Calculated properties

Experiment gives BP (F-43m) a hole mobility of 500 cm²/(V s) (300 K, drift mobility, purest material). wurtzite boron monophosphide was studied in PBEsol on HSE06 bands+SOC, where its hole drift mobility μ_p (∥ c, T = 300 K) equals 1641 cm² V⁻¹ s⁻¹.
Experiment gives BeTe (zincblende, F-43m) a hole mobility of 20 cm²/(V s) (298 K). Within PBEsol on HSE06 bands+SOC, wurtzite beryllium telluride is found to have a hole drift mobility μ_p (∥ c, T = 300 K) of 525.1 cm² V⁻¹ s⁻¹.